Calculated properties

crystal & case & functional & remark & result \\
\hline
a regular Si-Si bond with added F near the interface of SiO2 on Si0.75Ge0.25(001) strained to Si & 1.5 Å into the Si0.75Ge0.25 from interface 1 & HISS & one site in one model; the passivant doesn't stay bonded at the defect; the defect moves or rebonds away from this site; its depth differs with its charge; not checked against measurements & ΔE(passivation) with F$_2$ molecules as the source or sink of atoms, for ε$_F$ at midgap in Si$_{0.75}$Ge$_{0.25}$ (negative values exothermic) -3.85 eV; ΔE$_r$ of passivation by HF releasing 1/2 H$_2$ (ΔE$_r$ < 0 exothermic), E$_F$ = midgap of Si$_{0.75}$Ge$_{0.25}$ -0.81 eV \\
O vacancy decorated with 2 F atoms near the amorphous HfO$_2$/amorphous InGaZnO$_4$ interface & 5.7 Å into the amorphous HfO2 from interface 1 & r2SCAN meta-GGA & one site in one model; a lower structure may be missing; not checked against measurements & ΔE of the passivation reaction with F$_2$ molecules as reference, E$_F$ = midgap of a-InGaZnO$_4$ (ΔE < 0 exothermic) -5.37 eV; passivation reaction energy using 2 HF as the source and giving off H$_2$ (negative for exothermic), with E$_F$ at mid-gap of amorphous InGaZnO$_4$ 0.26 eV \\
V_O–F complex near the interface of Al$_2$O$_3$ with In-terminated InP(001) & 0.1 Å into the amorphous Al2O3 from interface 1, the upper cation-terminated (001) face of InP against Al2O3 & HISS & one site in one model; includes a wider rearrangement of the stack; not checked against measurements & ΔE(passivation) with F$_2$ molecules as the source or sink of atoms, for ε$_F$ at midgap in InP (negative values exothermic) -6.05 eV; ΔE$_r$ of passivation by HF releasing 1/2 H$_2$ (ΔE$_r$ < 0 exothermic), E$_F$ = midgap of InP -3.01 eV \\
F-decorated Si dangling-bond defect (two Si-Si back bonds, one Si-O back bond) close to the Si(001)-HfSiO$_4$ interface & 0.6 Å into the Si from interface 2, the lower (001) face of Si against HfSiO4 & HISS & one site in one model; the site was built around H, so may be tight; a lower structure may be missing; not checked against measurements & ΔE$_{rxn}$ for passivation (ref. molecular F$_2$, E$_F$ at Si midgap, neg. = exothermic) -5.47 eV; energy change on passivation by HF, giving off 1/2 H$_2$, with the Fermi level at the centre of the silicon band gap (negative if energy is released) -2.42 eV \\